non-crystalline InGaZnO4, O atom (bonded to 1 In, 1 Ga and 2 Zn; 2.43 Å from the defect) at interstitial H (charge -1; as H on metal; nearest metals Zn at 1.7 Å, In at 1.9 Å, Zn at 2.6 Å, Zn at 3.4 Å and Ga at 3.4 Å) by r²SCAN (remark: not checked against measurements; a learned potential made the glass; usually not the lowest form at this charge; without the cell's charged background, about 0.2 eV higher per unit of positive charge; with the core hole its sign may differ) -> O 1s XPS binding energy shift (initial-state approximation) referenced to the mean of all O sites in the defect-free film -0.13 eV, ΔE_B(O 1s, initial state) with respect to the same site in the defect-free cell -0.08 eV